Calculations on 25.3In2O3·35.6SiO2·27.4SnO2·11.6Ga2O3 glass with r²SCAN with HSE06's shift (remark: a learned potential made the glass) yield a theoretical Tauc optical gap of 2.95 eV and an index of refraction (n) for 633 nm light of 1.903.
With r²SCAN+rVV10, we obtain for C90H10 glass (at.%, 2.588 g/cc) (remark: a learned potential made the glass) a Young's modulus E of 388 GPa, a ⟨CN⟩ of 3.33, a mean bond length of 1.468 Å, a formation energy per atom (E_form) of 0.522 eV per atom and a p of 9.4 GPa.
With r²SCAN with HSE06's shift, we obtain for 53.8Ga2O3·46.2SnO2 glass (remark: a learned potential made the glass) a theoretical Tauc optical gap of 2.64 eV and an index of refraction (n) for 633 nm light of 1.961.
Calculations on Si0.66Al0.26Ba0.08O1.01N0.52 glass with r²SCAN+rVV10 (remark: a learned potential made the glass) yield a density ρ of 2.998 g/cm^3, a Young's modulus E of 116 GPa, a cation coordination number (mean) of 4.32, a mean bond length of 1.872 Å and a formation energy per atom (E_form) of -2.34 eV per atom.